Computed values

Within r2SCAN+rVV10, the reaction Hf-O + HBr → Hf-Br + H-O of one molecule with one Hf-O bond in HfSiO₄ in the amorphous state (at one 1.99 Å bond picked for a low transition state, with the attacked Hf bonded to 5 O, and the leaving O to 1 Si and 1 Hf at an angle of 109° to the bond, with the molecule beside it, before it reacts) (remark: a learned potential made the glass) is found to have a distance between the attacked Hf and the leaving O of 1.99 Å, a distance between the attacked Hf and the Br of the molecule of 3.65 Å, a r(Br_mol···H_transferred) of 1.45 Å and an O···H distance (leaving atom to transferred atom) of 3.91 Å.